Calculations on InPt2 (I4/mmm, no. 139) (at 15 gigapascals) with PET-MAD-S 1.6 (machine-learned potential) yield a H − H(P63/mmc) of 73.88 meV per atom.